Simulation summary

vacancy-ordered double perovskite Rb2HfCl6 in Fm-3m; r2SCAN meta-GGA; computed VBM–CBM gap: 4.52 eV
hexagonal IrCuAl6 in P-6m2; RPBE; computed VBM–CBM gap: 0.00 eV
In3As2Sb in Imm2; HSE06 hybrid DFT (remark: doubtful: the step to a band edge, which was taken from another method's bands, may not hold here); computed VBM–CBM gap: 0.00 eV
tetragonal LaBiAl2O6 in P42/mcm, at 12 GPa; HSEsol (remark: doubtful: the step to a band edge, which was taken from another method's bands, may not hold here); computed VBM–CBM gap: 4.31 eV
BAl5N5P in P3m1, +1.6% uniaxial strain along [0001]; DFT-LDA; computed VBM–CBM gap: 1.30 eV
Ti3Hf2C2N3 in Imm2, +1% biaxial strain in the (001) plane; LAK; computed VBM–CBM gap: 0.00 eV
hexagonal AlN in P-6m2; HSE06 hybrid DFT; computed VBM–CBM gap: 2.86 eV [lab value: AlN (hexagonal, P63mc): band gap 6.0 eV]
rhombohedral BaTiO3, +2% strain applied along the [0001] axis; r2SCAN meta-GGA; computed VBM–CBM gap: 3.22 eV [lab value: unstrained BaTiO3 (tetragonal, P4mm): band gap 3.2 eV]
monoclinic Hf3TiO8 in P2/m; r2SCAN meta-GGA; computed VBM–CBM gap: 2.73 eV
monoclinic AlGaAs2 in Cc; DFT-LDA; computed VBM–CBM gap: 0.81 eV
BaCaTiSnO6 in I-4, on the lattice of BaSrTiSnO6; DFT (PBE); computed VBM–CBM gap: 2.76 eV
orthorhombic Li7Pb2 in Cmmm, +1.5% strain applied along the [100] axis; revPBE; computed VBM–CBM gap: 0.00 eV